First-principles data

We ran r2SCAN+rVV10 on the I4/mmm indium(101)/I4_1/amd hafnium silicate (100) interface (remark: this method failed a lab check: work of separation) and found that its interfacial work of separation is 0.547 J m⁻².
When the Fm-3m barium fluoride (111)/Fm-3m lead sulfide (111) interface is calculated with r2SCAN+rVV10, the interfacial work of separation is 0.283 J m⁻², the shortest nearest-neighbor distance across the interface is 3.10 Å and the interfacial dipole is -0.122 eV.
We ran r2SCAN+rVV10 on the Fm-3m lead selenide (110)/I-42d copper aluminum ditelluride (110) interface and found that its interfacial work of separation is 0.885 J m⁻², its shortest nearest-neighbor distance across the interface is 2.38 Å and its interfacial dipole is -0.720 eV.
When the Fm-3m sodium bromide (100)/R-3m strontium nitride iodide (0001) interface is calculated with r2SCAN+rVV10, the interfacial work of separation is 0.128 J m⁻², the shortest nearest-neighbor distance across the interface is 3.17 Å and the interfacial dipole is -0.548 eV.
We ran r2SCAN+rVV10 on the Cmcm sodium tetrafluoroaluminate (010)/I23 Bi12GeO20(110) interface and found that its interfacial work of separation is 0.492 J m⁻², its shortest nearest-neighbor distance across the interface is 2.29 Å and its interfacial dipole is -0.472 eV.
We ran r2SCAN+rVV10 on cobalt(0001)/yttrium oxide (110) (bixbyite structure) (remark: this method failed a lab check: a work of adhesion's change between two substrates) and found that its interfacial work of separation is 1.30 J m⁻², its work of adhesion W_ad (at most 2γ_metal) is 1.30 J m⁻² and its Young–Dupré contact angle is 119 degrees.
When P-31m Li2ZrF6(10-10) on R-3c Al2O3(01-12) is calculated with r2SCAN+rVV10, the interfacial work of separation is 1.44 J m⁻², the shortest nearest-neighbor distance across the interface is 1.93 Å and the interfacial dipole is -1.52 eV.
We ran r2SCAN+rVV10 on the P4_2/mnm molybdenum dioxide (100)/P2_1/c tricalcium tungstate (10-1) interface (remark: this method failed a lab check: work of separation) and found that its interfacial work of separation is 1.89 J m⁻².